crystal, space group, functional, formation energy [eV per atom], lab value
Bi3InO6, R-3, r²SCAN, -1.37, -
LiSrAgSiS4, I-4, r²SCAN, -1.30, -
tetragonal sodium alanate, -, r²SCAN+rVV10, -0.21, formation enthalpy = -27 kcal/mol (298 K)
VSe5, C2/m, r²SCAN+rVV10, -0.22, -
Ba24Mn7AlO40, I-4m2, r²SCAN+U, -2.69, -
Pr3CoC4, C2/m, r²SCAN, -0.27, -
CoSn4, Ccce, r²SCAN, 0.09, -
Ca3Al2Si3O12, Ia-3d, r²SCAN, -3.32, "formation enthalpy = -6640 kJ/mol (grossular, 298 K)"